First-principles data

## potassium tetrafluoroargentate(III) (I4/mcm), electrons as charge carriers
HSE06 with spin–orbit coupling results
remark: The electrons are so heavy that they may hop rather than move in bands, which the calculation assumes
600 K Seebeck coefficient when doped to 1e+18 carriers per cubic centimeter: -810 uV/K
600 K Seebeck coefficient when doped to 1e+19 carriers per cubic centimeter: -612 uV/K
600 K Seebeck coefficient when doped to 1e+20 carriers per cubic centimeter: -414 uV/K
600 K Seebeck coefficient when doped to 1e+21 carriers per cubic centimeter: -215 uV/K

## Y4TiO4Se4 (C2/m), electrons as charge carriers
r2SCAN with spin–orbit coupling results
remark: The undoped crystal's own electrons and holes change the coefficient by 10 μV/K or more up to 10¹⁸ per cm³ at 600 K and up to 10¹⁹ at 900 K, and the second set's often at heavier doping and lower temperature too. Those values hang on the gap, and on giving electrons and holes the same relaxation time. r2SCAN usually makes a gap too narrow. HSE06 gives these bands a gap of 1.18 eV
600 K Seebeck coefficient when doped to 1e+18 carriers per cubic centimeter: -481 uV/K
600 K Seebeck coefficient when doped to 1e+19 carriers per cubic centimeter: -424 uV/K
600 K Seebeck coefficient when doped to 1e+20 carriers per cubic centimeter: -229 uV/K
600 K Seebeck coefficient when doped to 1e+21 carriers per cubic centimeter: -25 uV/K

## CuSnIrS4 (Imma), p-type conduction
HSE06 with spin–orbit coupling results
600 K Seebeck coefficient when doped to 1e+18 carriers per cubic centimeter: 675 uV/K
600 K Seebeck coefficient when doped to 1e+19 carriers per cubic centimeter: 477 uV/K
600 K Seebeck coefficient when doped to 1e+20 carriers per cubic centimeter: 282 uV/K
600 K Seebeck coefficient when doped to 1e+21 carriers per cubic centimeter: 111 uV/K

## NiPt2Se6 (C2/m), electrons
r2SCAN with spin–orbit coupling results
remark: The undoped crystal's own electrons and holes change the coefficient by 10 μV/K or more up to 10²⁰ per cm³ at 300 K, up to 10²¹ at 600 K and up to 10²¹ at 900 K, and the second set's often at heavier doping and lower temperature too. Those values hang on the overlap, and on giving electrons and holes the same relaxation time. r2SCAN can close a real gap. HSE06 gives these bands a gap of 0.11 eV
600 K Seebeck coefficient when doped to 1e+18 carriers per cubic centimeter: -72 uV/K
600 K Seebeck coefficient when doped to 1e+19 carriers per cubic centimeter: -74 uV/K
600 K Seebeck coefficient when doped to 1e+20 carriers per cubic centimeter: -88 uV/K
600 K Seebeck coefficient when doped to 1e+21 carriers per cubic centimeter: -97 uV/K

## gallium iodate (P63), p-type conduction
HSE06 with spin–orbit coupling results
remark: The holes are so heavy that they may hop rather than move in bands, which the calculation assumes
600 K Seebeck coefficient when doped to 1e+18 carriers per cubic centimeter: 821 uV/K
600 K Seebeck coefficient when doped to 1e+19 carriers per cubic centimeter: 622 uV/K
600 K Seebeck coefficient when doped to 1e+20 carriers per cubic centimeter: 424 uV/K
600 K Seebeck coefficient when doped to 1e+21 carriers per cubic centimeter: 226 uV/K

## SnP3O9 (P312), holes
r2SCAN with spin–orbit coupling results
remark: The holes are so heavy that they may hop rather than move in bands, which the calculation assumes
600 K Seebeck coefficient when doped to 1e+18 carriers per cubic centimeter: 731 uV/K
600 K Seebeck coefficient when doped to 1e+19 carriers per cubic centimeter: 533 uV/K
600 K Seebeck coefficient when doped to 1e+20 carriers per cubic centimeter: 333 uV/K
600 K Seebeck coefficient when doped to 1e+21 carriers per cubic centimeter: 116 uV/K

## Ca2Mg2CuP3 (P63/mmc), p-type conduction
HSE06 with spin–orbit coupling results
600 K Seebeck coefficient when doped to 1e+18 carriers per cubic centimeter: 569 uV/K
600 K Seebeck coefficient when doped to 1e+19 carriers per cubic centimeter: 371 uV/K
600 K Seebeck coefficient when doped to 1e+20 carriers per cubic centimeter: 177 uV/K
600 K Seebeck coefficient when doped to 1e+21 carriers per cubic centimeter: 28 uV/K

## MgZnO2 (Pmc21), electrons as charge carriers
HSE06 with spin–orbit coupling results
600 K Seebeck coefficient when doped to 1e+18 carriers per cubic centimeter: -437 uV/K
600 K Seebeck coefficient when doped to 1e+19 carriers per cubic centimeter: -244 uV/K
600 K Seebeck coefficient when doped to 1e+20 carriers per cubic centimeter: -87 uV/K